Pb$_4$Sn$_3$S$_6$Se (Cm)
functional: HSE
lattice constant b: 4.189 Å
density: 6.543 g/cm^3
mean nearest-neighbour (NN) spacing: 2.799 Å
conventional unit-cell parameter β: 96.78 °